We ran PBEsol on the band of the twist of CH2 bonded to C and Si (mixed with the rock of CH3 bonded to C; the higher in wavenumber of 2 such; one mode per cell) at the reacting site after the step O-H* + O-Si(nPr)Cl2* → (O)2Si(nPr)Cl* + HCl (earlier: Si(nPr)Cl3 binds at O-H and loses Cl as HCl) on amorphous SiO2 with 4.1 OH per nm² (1.5 nm² cell) (remark: such values missed their lab check in r2SCAN+rVV10; one small patch, and a learned potential made the glass; the product may have lower forms) and found that its harmonic frequency is 1183 cm-1.